Relaxed structures from a DFT study of the reaction Cl* + H* → HCl(g) (recombinative desorption) at two neighbouring rebonded atoms at a step's foot (Si-Cl and Si-H) on otherwise H-covered Si(001)-2×1 with rebonded SB steps

They can include metastable forms and reference structures, such as a clean host or a free molecule. Learned potentials proposed many of the starting structures, and made any amorphous part.

A slab (ClH91Si204), relaxed in r2SCAN+rVV10 with the first 128 atoms held:
296
Lattice="15.3748 0 0 0 30.7495 0 0 0 25" pbc="T T F"
H 1.922 0.789 6
H 5.766 0.789 6
H 9.609 0.789 6
H 13.453 0.789 6
H 1.922 3.055 6
H 5.766 3.055 6
H 9.609 3.055 6
H 13.453 3.055 6
H 1.922 4.633 6
H 5.766 4.633 6
H 9.609 4.633 6
H 13.453 4.633 6
H 1.922 6.899 6
H 5.766 6.899 6
H 9.609 6.899 6
H 13.453 6.899 6
H 1.922 8.476 6
H 5.766 8.476 6
H 9.609 8.476 6
H 13.453 8.476 6
H 1.922 10.742 6
H 5.766 10.742 6
H 9.609 10.742 6
H 13.453 10.742 6
H 1.922 12.32 6
H 5.766 12.32 6
H 9.609 12.32 6
H 13.453 12.32 6
H 1.922 14.586 6
H 5.766 14.586 6
H 9.609 14.586 6
H 13.453 14.586 6
H 1.922 16.164 6
H 5.766 16.164 6
H 9.609 16.164 6
H 13.453 16.164 6
H 1.922 18.43 6
H 5.766 18.43 6
H 9.609 18.43 6
H 13.453 18.43 6
H 1.922 20.007 6
H 5.766 20.007 6
H 9.609 20.007 6
H 13.453 20.007 6
H 1.922 22.273 6
H 5.766 22.273 6
H 9.609 22.273 6
H 13.453 22.273 6
H 1.922 23.851 6
H 5.766 23.851 6
H 9.609 23.851 6
H 13.453 23.851 6
H 1.922 26.117 6
H 5.766 26.117 6
H 9.609 26.117 6
H 13.453 26.117 6
H 1.922 27.695 6
H 5.766 27.695 6
H 9.609 27.695 6
H 13.453 27.695 6
H 1.922 29.961 6
H 5.766 29.961 6
H 9.609 29.961 6
H 13.453 29.961 6
Si 1.922 1.922 6.968
Si 5.766 1.922 6.968
Si 9.609 1.922 6.968
Si 13.453 1.922 6.968
Si 1.922 5.766 6.968
Si 5.766 5.766 6.968
Si 9.609 5.766 6.968
Si 13.453 5.766 6.968
Si 1.922 9.609 6.968
Si 5.766 9.609 6.968
Si 9.609 9.609 6.968
Si 13.453 9.609 6.968
Si 1.922 13.453 6.968
Si 5.766 13.453 6.968
Si 9.609 13.453 6.968
Si 13.453 13.453 6.968
Si 1.922 17.297 6.968
Si 5.766 17.297 6.968
Si 9.609 17.297 6.968
Si 13.453 17.297 6.968
Si 1.922 21.14 6.968
Si 5.766 21.14 6.968
Si 9.609 21.14 6.968
Si 13.453 21.14 6.968
Si 1.922 24.984 6.968
Si 5.766 24.984 6.968
Si 9.609 24.984 6.968
Si 13.453 24.984 6.968
Si 1.922 28.828 6.968
Si 5.766 28.828 6.968
Si 9.609 28.828 6.968
Si 13.453 28.828 6.968
Si 0 1.922 8.327
Si 3.844 1.922 8.327
Si 7.687 1.922 8.327
Si 11.531 1.922 8.327
Si 0 5.766 8.327
Si 3.844 5.766 8.327
Si 7.687 5.766 8.327
Si 11.531 5.766 8.327
Si 0 9.609 8.327
Si 3.844 9.609 8.327
Si 7.687 9.609 8.327
Si 11.531 9.609 8.327
Si 0 13.453 8.327
Si 3.844 13.453 8.327
Si 7.687 13.453 8.327
Si 11.531 13.453 8.327
Si 0 17.297 8.327
Si 3.844 17.297 8.327
Si 7.687 17.297 8.327
Si 11.531 17.297 8.327
Si 0 21.14 8.327
Si 3.844 21.14 8.327
Si 7.687 21.14 8.327
Si 11.531 21.14 8.327
Si 0 24.984 8.327
Si 3.844 24.984 8.327
Si 7.687 24.984 8.327
Si 11.531 24.984 8.327
Si 0 28.828 8.327
Si 3.844 28.828 8.327
Si 7.687 28.828 8.327
Si 11.531 28.828 8.327
Si 0 3.844 9.63
Si 3.844 3.844 9.63
Si 7.688 3.844 9.63
Si 11.531 3.844 9.63
Si 3.863 11.526 9.616
Si 7.668 11.526 9.614
Si 11.551 11.526 9.616
Si 15.355 11.526 9.616
Si 3.863 26.911 9.616
Si 7.668 26.911 9.616
Si 11.551 26.911 9.616
Si 15.355 26.911 9.616
Si 3.868 15.381 9.669
Si 7.662 15.381 9.669
Si 11.556 15.381 9.669
Si 15.35 15.38 9.669
Si 3.877 19.218 9.711
Si 7.654 19.218 9.711
Si 11.564 19.219 9.711
Si 15.342 19.218 9.711
Si 3.869 23.057 9.669
Si 7.662 23.057 9.669
Si 11.556 23.057 9.669
Si 15.35 23.057 9.669
Si 3.844 7.717 9.793
Si 7.685 7.717 9.793
Si 11.534 7.717 9.793
Si 15.373 7.718 9.795
Si 3.846 30.719 9.795
Si 7.685 30.719 9.795
Si 11.533 30.719 9.795
Si 15.373 30.719 9.795
Si 1.922 3.844 10.944
Si 5.766 3.844 10.945
Si 9.609 3.844 10.945
Si 13.453 3.844 10.944
Si 1.922 11.497 10.87
Si 9.608 11.5 10.869
Si 1.922 26.94 10.869
Si 9.609 26.94 10.869
Si 5.768 11.583 10.958
Si 13.453 11.58 10.959
Si 1.922 15.381 10.953
Si 9.61 15.383 10.952
Si 1.922 19.219 11.006
Si 9.609 19.219 11.006
Si 1.922 23.056 10.953
Si 9.609 23.057 10.953
Si 5.766 26.857 10.958
Si 13.453 26.857 10.958
Si 5.765 15.43 11.072
Si 13.453 15.428 11.073
Si 5.765 23.009 11.073
Si 13.453 23.009 11.073
Si 1.922 7.758 11.235
Si 5.765 7.773 11.242
Si 9.61 7.753 11.231
Si 13.453 7.777 11.246
Si 5.766 19.219 11.174
Si 13.453 19.219 11.174
Si 1.922 30.679 11.234
Si 5.766 30.66 11.245
Si 9.609 30.68 11.234
Si 13.453 30.659 11.245
Si 1.922 13.394 12.162
Si 9.609 13.397 12.162
Si 1.922 25.043 12.161
Si 9.609 25.044 12.161
Si 5.764 13.474 12.339
Si 13.452 13.471 12.339
Si 1.922 17.269 12.304
Si 9.61 17.27 12.304
Si 1.922 21.168 12.304
Si 9.609 21.169 12.304
Si 5.766 24.967 12.338
Si 13.453 24.967 12.338
Si 1.922 2.01 12.428
Si 5.766 2.004 12.427
Si 9.609 2.01 12.429
Si 13.453 2.003 12.426
Si 1.922 5.677 12.429
Si 5.766 5.683 12.428
Si 9.609 5.676 12.43
Si 13.453 5.684 12.427
Si 1.923 9.849 12.526
Si 9.618 9.844 12.519
Si 1.922 28.588 12.525
Si 9.609 28.588 12.525
Si 5.757 9.874 12.553
Si 13.451 9.88 12.56
Si 5.765 17.274 12.556
Si 13.453 17.273 12.556
Si 5.766 21.165 12.556
Si 13.453 21.165 12.556
Si 5.766 28.558 12.559
Si 13.453 28.558 12.559
Si -0.002 2.638 13.641
Si 3.845 2.638 13.642
Si 7.686 2.64 13.642
Si 11.533 2.638 13.642
Si 3.845 5.049 13.643
Si 11.533 5.049 13.643
Si 15.373 5.049 13.642
Si 7.686 5.051 13.645
Si 0.062 13.134 13.568
Si 3.781 13.134 13.569
Si 7.749 13.146 13.567
Si 11.467 13.134 13.569
Si 0.063 25.303 13.567
Si 3.781 25.304 13.567
Si 7.75 25.304 13.567
Si 11.469 25.303 13.567
Si 0.023 10.635 13.737
Si 3.82 10.636 13.74
Si 7.711 10.64 13.71
Si 11.507 10.636 13.742
Si 0.024 27.802 13.736
Si 3.82 27.802 13.736
Si 7.711 27.802 13.736
Si 11.507 27.802 13.736
Si 0.116 17.181 13.804
Si 3.728 17.181 13.804
Si 7.803 17.183 13.804
Si 11.416 17.181 13.804
Si 0.116 21.257 13.804
Si 3.728 21.256 13.804
Si 7.803 21.257 13.804
Si 11.416 21.257 13.804
Si 0.712 15.068 14.901
Si 3.132 15.068 14.902
Si 8.401 15.072 14.905
Si 10.821 15.068 14.902
Si 0.712 23.37 14.9
Si 3.132 23.37 14.9
Si 8.399 23.37 14.9
Si 10.819 23.37 14.9
H -0.001 2.112 15.039
H 3.844 2.111 15.039
H 7.686 2.112 15.039
H 11.532 2.111 15.039
H -0.001 5.576 15.039
H 3.844 5.576 15.04
H 7.687 5.577 15.042
H 11.532 5.575 15.04
Si 0.715 19.219 14.98
Si 3.129 19.219 14.981
Si 8.402 19.22 14.981
Si 10.817 19.219 14.98
H 0.039 10.144 15.147
H 3.809 10.142 15.148
H 11.489 10.141 15.149
H 0.039 28.293 15.146
H 3.804 28.294 15.146
H 7.727 28.293 15.146
H 11.492 28.293 15.146
Cl 7.731 9.943 15.676
H 0.226 15.068 16.314
H 3.617 15.068 16.315
H 7.913 15.069 16.316
H 11.306 15.069 16.315
H 0.227 23.369 16.313
H 3.617 23.369 16.313
H 7.914 23.37 16.313
H 11.304 23.369 16.313
H 0.221 19.219 16.39
H 3.623 19.219 16.39
H 7.908 19.22 16.39
H 11.311 19.219 16.39
